Ba2ThZrO6 (C2/m) by DFT-r2SCAN => formation energy -3.59 eV per atom
Nb5AlSn2(100) (I4/mcm) by DFT-r2SCAN => surface energy 2.00 J/m²
ZnBeGe2N4 (Pc) by DFT-r2SCAN => formation energy -0.53 eV per atom
V2SnC MAX phase (P63/mmc), (10-12) surface by DFT-r2SCAN => work function 3.77 eV
La3S4 (I4/mmm) by DFT-r2SCAN => density 4.51 g/cm³, energy above competing phases 112 meV/atom, cohesive energy 5.75 eV/atom, states at Fermi level 0.30 per eV per atom; vs measured: La3S4 (I-43d): density 5.44 g/cm³ (x-ray), cohesive energy 971.2 kcal/mol
YMoC2(100) (Pnma) by DFT-PBEsol => surface energy 2.22 J/m²
ordered AgCd0.5Zn1.5InS4 (P1) by DFT-r2SCAN => magnetic moment 0.00 μB per atom
AgAlTeS(20-1) (Cc) by r2SCAN+rVV10 => surface energy 0.53 J/m²